Simulation summary

formula  symmetry  theory  ΔE_mix vs. P-1 Cs2Hg3Sn2S8 and P-1 Rb2Hg3Sn2S8 [meV per atom]
Sn2Hg3RbCsS8  P1  optB88-vdW  0.941